Calculations on H at the symmetric [11̄00] tilt grain boundary with (112̄2) boundary plane in hcp Ru (Γ = 1/0.95 atoms/nm²) with DFT (PBEsol) (remark: the same calculation in r2SCAN missed its lab check) yield a segregation energy at the most stable site, relative to an interstitial site in bulk Ru (negative = favorable segregation) of -0.13 eV.
With RPBE, we obtain for N at the Ru/TiN coincidence phase boundary, (0001) plane of Ru against the Ti-terminated (111) plane of TiN (area per solute 1.01 nm², supercell with 16:13 surface cells, rotation angle 13.9°, in-plane strains in TiN of 0.3% and 0.3%) (remark: not checked against measurements; an idealized interface, with no sites tried inside the TiN) a segregation energy at the most stable site, relative to an interstitial site in bulk Ru (negative = favorable segregation) of -2.78 eV.
With DFT (r2SCAN), we obtain for H at the coincidence interface between Ru(0001) and bcc Ta(110) (1 solute per 0.76 nm², 6:5 surface unit cell match, twist angle 19.5°, Ta strain 0.2% and -1.8%) (remark: not checked against measurements; an idealized interface, with no sites tried inside the Ta) a segregation energy at the most stable site, relative to an interstitial site in bulk Ru (negative = favorable segregation) of -0.63 eV.
Calculations on the Ru(0001)/β-Si₃N₄(0001) CSL heterointerface containing C (area per solute 1.58 nm², supercell with 25:3 surface cells, rotation angle 30°, in-plane strains in Si₃N₄ of 2.6% and 2.6%) with DFT (r2SCAN) (remark: not checked against measurements; an idealized interface, with no sites tried inside the Si3N4) yield a segregation energy at the most stable site, relative to an interstitial site in bulk Ru (negative = favorable segregation) of -1.25 eV.